DFT results

Task: estimate the DFT-PBE result for the barium magnesium manganese oxide Ba₂MgMnO₆ (No. 225).
Answer: energy of formation -2.18 eV/atom